According to DFT (r2SCAN), the (103) surface plane of tungsten disilicide (WSi2) (#139) (C11b-type, relaxed 1×1 slab of thickness 16.2 Å, cleaved between layers 2.00 Å apart, each face terminated by W and Si, Si site at a depth of 0.09 Å from the outermost atom) has an outward displacement from the ideal bulk position of -0.05 Å, a magnitude of the lateral shift from the unrelaxed bulk position of 0.10 Å, a Bader charge of -0.05 e and a shortest Si-W interatomic distance of 2.531 Å. At the r2SCAN with HSE06 band edges level, P substituting for O (PO) in tungsten(VI) oxide (WO3) (#14) (at the 4e position coordinated by 2 W atoms, mean bond length 1.97 Å, optimal growth conditions for incorporation, with P and O chemical potentials of -2.79 and -2.3 eV referenced to the pure elements) (remark: a lower state may be missing; not checked against measurements) shows an energy of formation for net charge +3 with the electron chemical potential at the VBM of -3.54 eV. According to r2SCAN + SOC, BaOs4Sb12 (Im-3) (r2SCAN structure) has a Fermi velocity averaged over the Fermi surface of 1.97 ×10⁵ m/s. According to rev-vdW-DF2, free-standing 2H-WSe2 monolayer with Al at the W site (remark: not checked against measurements) has a charge-neutral formation energy from face-centered cubic aluminum and body-centered cubic tungsten of 2.46 eV. At the LDA on r2SCAN+rVV10 geometries level, the (11-20) 180° domain wall in wurtzite Al0.875B0.125N (armchair IDB, one random alloy configuration, 240 sites) (remark: not checked against measurements) shows a σ_DW of 328 mJ/m² and a mean barrier for sideways motion of the flat domain wall by one step of 266 mJ/m². At the r2SCAN + T-matrix and Boltzmann transport level, Co substituting for B (CoB) in zinc-blende boron phosphide (#216) (q = +1, 1 unpaired spin, defect density 1e20 cm⁻³, without phonon-carrier scattering) (remark: this method missed its lab check on dopants that give free carriers; leaves out scattering by the defect's spin or reorientation; rough, as its spin state depends on the k-points) shows a lattice contribution to the thermal conductivity at 200 K of 140 W/m-K, a lattice contribution to the thermal conductivity at 400 K of 81.5 W/m-K and a lattice contribution to the thermal conductivity at 600 K of 62.4 W/m-K. According to HSE06 on r2SCAN geometries, an O atom (bonded to 1 In and 2 Ga; 2.79 Å from the defect) at an O vacancy (charge 0; the missing O was bonded to 2 Ga and 1 Zn; nearest metals Ga at 1.5 Å, Ga at 1.8 Å, Ga at 3.2 Å, Zn at 3.3 Å and Zn at 3.4 Å) in amorphous multicomponent oxide with In, Ga and Zn cations in a mole ratio of 1:1:2 (remark: such values missed their lab check; a learned potential made the glass; includes a lasting rearrangement of the glass) has a ¹⁷O quadrupolar coupling constant C_Q of 6.27 MHz. According to DFT (r2SCAN), K on Ga's site in wurtzite GaN (P63mc) (net spin 1 μB at charge +1 and 2 μB at charge 0) (remark: the spin is unsure; may be a broken-symmetry spin state; this method missed its lab check) has a trap level E_t − E_v (+1/0) of 0.28 eV and a trap depth E_c − E_t (+1/0) of 2.09 eV. According to r2SCAN+rVV10, AlN(10-10), with one NH2 on each top Al and one H on each top N, after adsorbing 8.6 HCl per nm² (0.93 nm² surface cell) (remark: from a provisional projection) has an average Al-N back-bond ICOHP before surface modification (bonds that stay intact, surface Al that receives 1 added Cl) of -5.41 eV and a mean ICOHP per intact Al–N back bond in the modified surface, surface Al carrying 1 added Cl of -5.49 eV. At the RPBE//rev-vdW-DF2 level, Al–Br scission in adsorbed Al(CH3CH(CH2)CH3)3Br yielding surface-bound Al(CH3CH(CH2)CH3)3 and Br fragments on Al-terminated γ-TiAl(110) (remark: only an estimate, as no saddle converged) shows an activation energy from the adsorbed reactant of 0.39 eV. At the HSE06 (relaxed in HSE06) level, the N_O defect in a-In-Ga-Zn-O with a cation ratio of In:Ga:Zn = 5:1:3 (threefold O site in the pristine host, with Ga at 1.79 Å, Zn at 1.88 Å and In at 2.10 Å) (remark: a learned potential made the glass; not checked against measurements, and a related check on crystals missed; the RPA puts such levels lower in energy; one site in one model) shows a trap depth E_c − E_t (+1/-1) of -0.02 eV. At the DFT (r2SCAN) level, Mg on Ti's site next to interstitial H in anatase TiO2 (I41/amd) (charge -1) shows an O Bader charge (one atom, 1.1 Å from the defect center) of -1.34 e, an O Bader charge (one atom, 2.0 Å from the defect center) of -1.18 e, an average Bader charge of 2 O atoms 2.2 Å from the defect center of -1.17 e, an average Bader charge of 2 Ti atoms 2.5 Å from the defect center of 2.31 e, an average Bader charge of 2 O atoms 2.9 Å from the defect center of -1.19 e and an O Bader charge (one atom, 3.0 Å from the defect center) of -1.18 e. According to LAK on r2SCAN geometries, an O atom (bonded to 2 In, 1 Ga and 1 Zn; 3.05 Å from the defect) at interstitial H (charge +1; as a hydroxyl; nearest metals Zn at 2.2 Å, Ga at 2.4 Å, Zn at 2.4 Å, In at 2.6 Å and In at 2.8 Å) in amorphous multicomponent oxide with In, Ga and Zn cations in a mole ratio of 2:1:1 (remark: such values missed their lab check; a learned potential made the glass) has a ¹⁷O quadrupolar coupling constant C_Q of -2.60 MHz. According to r2SCAN+rVV10, the reaction O-H* + Hf(NEt2)4 → O-Hf(NEt2)3* + HNEt2 (first ligand exchange) on hydroxylated monoclinic HfO2(-111), with 2.3 terminal OH and 2.3 bridging OH per nm² (1.31 nm² cell) (remark: crowded by its periodic images) has a d(H–N) at the TS (bond formed) of 1.41 Å, a d(Hf–O) at the TS (bond formed) of 2.25 Å, a TS bond length of the O–H bond that is cleaved of 1.13 Å, a TS bond length of the Hf–N bond that is cleaved of 2.16 Å and a lower bound on the magnitude of the imaginary frequency at the transition state of 276 1/cm. At the r2SCAN + transition-state theory with r2SCAN vibrations level, the Al adatom on Al-terminated L12 Al3Sc(110) (ideal cut, lowest-energy termination) (remark: this method missed its lab check on pure metals' adatoms) shows a log10 D_defect (cm²/s) at 300 °C, ⊥ [001] of -8.3, a log10 of the mass-transfer surface diffusivity δ_s·D_s in cm^3/s across [001] at 100 °C, stoichiometric composition of -22.6, a log10 of the mass-transfer surface diffusivity δ_s·D_s in cm^3/s across [001] at 300 °C, stoichiometric composition of -17.9 and a log10 of the mass-transfer surface diffusivity δ_s·D_s in cm^3/s across [001] at 400 °C, stoichiometric composition of -16.6. According to PBE0-D3(BJ), the gas-phase reaction GeCl3(NHEt) → GeCl3 + NHEt has a Ge-L bond length in the reactant (L = leaving ligand, bound through N) of 1.793 Å, a Wiberg-Mayer bond order to the leaving group (total) of 0.91, a reciprocal of the compliance constant of the bond that breaks of 350 N/m, a Bader charge of the leaving ligand in the reactant of -0.43 e and an electronic dissociation energy with fragments kept at their geometries in the reactant of 334 kJ/mol. According to transition-state theory on r2SCAN-D4//PBE0-D3(BJ) with Lindemann falloff, the gas-phase reaction Al(CH3CH(CH2)CH3)2I → AlH(CH3CH(CH2)CH3)I + CH3C(CH2)CH3 (remark: the same calculation in ωB97M-V missed its lab check on main-group rates; the saddle lies below the separated products) has a lg(k/s⁻¹) at 300 °C in 100 Pa of N2 of 4.5. According to HSE06 ΔSCF on r2SCAN geometries, the O–B complex (O_i–B_C) in 4H-silicon carbide (#186) (4H polytype, charge +1, on the C site with 4 Si at 1.89 Å, atom: O with 1 B at 1.38 Å and 2 Si at 1.75 to 1.76 Å, part of the defect) (remark: such values missed their lab check) has an O 1s core-level binding energy shift relative to substitutional O on the C site in charge state +2 of -0.65 eV. According to hybrid DFT (HSE06), Si on Hf's site in a stack of amorphous HfO2 between W(110) electrodes with 6.2 more O per nm² (3.2 Å from the electrode's outer plane at interface 1, in the amorphous HfO2, at a site bonded to 7 O, 8.8×10¹³ per cm²) (remark: one site in one model; includes a wider rearrangement of the stack; a hybrid's energy for a metal is a doubtful reference; not checked against measurements) has a ΔE_f at E_F = E_F(electrode), w.r.t. Si and hcp-Hf of 3.34 eV. At the r2SCAN+rVV10 level, a full inhibitor layer of bis(dimethylamino)dimethylsilane (bound by SiMe2(NMe2)2 + H* → SiC4H12N* + C2H7N) on hydroxylated monoclinic ZrO2(-111), with 4.5 bridging OH per nm² (1.33 nm² cell, 2.3 molecules per nm²) shows a maximum opening diameter after the weakest-bound molecule is lost of 6.4 Å, a van der Waals footprint of the molecules as a fraction of the surface area of 0.89, a maximum gap diameter, d_max of 1.6 Å and a mean molecular height above the surface, measured to the topmost atom of 4.0 Å. According to DD-PBE0 on HSE06 geometries, a Si antisite on the N site (SiN) in beta-silicon nitride (#176) (charge +2, spin 1/2, on the N site with 3 Si at a mean 1.73 Å, about C1 symmetry, nucleus: Si with 1 N at 1.88 Å and 3 Si at 2.21 to 2.33 Å, part of the defect and with the most spin) has a net spin within the atom's Voronoi cell of 0.331 electrons. According to HISS, an O vacancy near the interface of SiO2 on Si(001) under 1.5% biaxial compression (2.7 Å into the amorphous SiO2 from interface 1, at a site bonded to 2 Si, Fermi level at the VBM of Si, against O2 molecules) (remark: one site in one model; not checked against measurements) has a ΔH_f (q = 0) of 5.80 eV. According to scalar-relativistic MP2, the Rb–W pair (neutral atoms, isolated) (lowest-energy state found, zero impact parameter, as a function of c.m. collision energy) (remark: not checked against measurements; lacks spin-orbit coupling, which matters here; less sure, as one determinant describes the pair poorly) has a minimum interatomic separation R_min in a collision at 1 eV of 2.327 Å. At the DFT (r2SCAN) level, V_O + H near the interface of a-HfO2 on a-In3GaZn2O8 (0.1 Å into the a-HfO2 from interface 1) (remark: one site in one model; one charge is only metastable; the glass itself may hold the carrier; the passivant doesn't stay bonded at the defect; includes a wider rearrangement of the stack; the same calculation in HSE06 missed its lab check) shows an ε(+3/+1) − E_VBM, a-In3GaZn2O8 of 1.97 eV and an ε(+2/+1) − E_VBM, a-In3GaZn2O8 of -0.35 eV.